Calculated properties

formula  space group  case  method  remark  peak τ-scaled power factor σS²/τ at 300 K [×10¹⁰ W/(m K² s)]  peak τ-scaled power factor σS²/τ at 600 K [×10¹⁰ W/(m K² s)]  peak τ-scaled power factor σS²/τ at 900 K [×10¹⁰ W/(m K² s)]
Sb4Se3  R-3m  hole-type charge carriers  r²SCAN + SOC  The undoped crystal's own electrons and holes change the coefficient by 10 μV/K or more up to 10¹⁹ per cm³ at 300 K, up to 10²⁰ at 600 K and up to 10²⁰ at 900 K, and the second set's often at heavier doping and lower temperature too. Those values hang on the gap, and on giving electrons and holes the same relaxation time. r2SCAN usually makes a gap too narrow. HSE06 gives these bands a gap of 0.04 eV  10  26  33